DFT results

Calculations on the reaction SiH2Cl2(g) → SiHCl2* + H* (dissociative adsorption) at the two atoms of one dimer (bare Si and bare Si) on clean Ge(001)-(2×1) with a top layer of Si (2.56 nm² cell) with transition-state theory on RPBE//r2SCAN+rVV10 (remark: r2SCAN+rVV10 missed its lab check on barriers) yield a log₁₀ of the rate of crossing the barrier from the gas, per free site, in s⁻¹, at p = 1 Torr and T = 300 °C of -2.5, a log₁₀ of the rate of crossing the barrier from the gas, per free site, in s⁻¹, at p = 1 Torr and T = 400 °C of -2.0 and a log₁₀ of the rate of crossing the barrier from the gas, per free site, in s⁻¹, at p = 1 Torr and T = 500 °C of -1.5.
With HSE06-D3(BJ)//r2SCAN+rVV10, we obtain for the etch step (*O)2SiF2 + CH2F2(g) → (*O)SiF3 + *OCH2F (CH2F2 breaking the Si-O back bond; once the site has reacted with 1 HF) on amorphous SiO2 with 4.1 OH per nm² (at the Si that starts bonded to F at 1.57, F at 1.58, O at 1.60 and O at 1.61 Å, whose 1.61 Å bond breaks, 1.45 nm² cell) (remark: one patch of a glass that a learned potential made; one site of one small amorphous model; the surface is metastable, as it has a lower form) a theoretical energy gap Eg of the thin slab with its surface states prior to the reaction of 7.42 eV, a HOMO level of the slab before the etch step (E_vac = 0) of -8.96 eV, a slab conduction band minimum (CBM) including surface states, relative to vacuum, before reaction of -1.54 eV, a theoretical thin-slab energy gap at the reaction saddle point, taking surface states into account of 3.94 eV and a theoretical Eg of the thin slab with adsorbed products, surface states included of 7.35 eV.
With ωB97M-V without VV10//ωB97X-D3(BJ), we obtain for gaseous As(NMe2)3 (name: tris(dimethylamino)arsine) (remark: not checked against measurements) a static isotropic electronic polarizability α_iso of 20.1 Å^3.
With harmonic transition-state theory on optB88-vdW//rev-vdW-DF2, we obtain for Al(CH3CH(CH2)CH3)3I* → Al(CH3CH(CH2)CH3)2I* + CH3CH(CH2)CH3* on the Al-terminated Al3Ta(110) surface (remark: the same calculation in rev-vdW-DF2 missed its lab check on barriers; only an estimate, as no saddle converged) a 200 °C forward rate constant, log10(k/s⁻¹) of 6.2, a 300 °C forward rate constant, log10(k/s⁻¹) of 7.2, a 400 °C forward rate constant, log10(k/s⁻¹) of 7.9 and a log10(k_rev/s⁻¹) at 300 °C, per site at unit coverages of 5.1.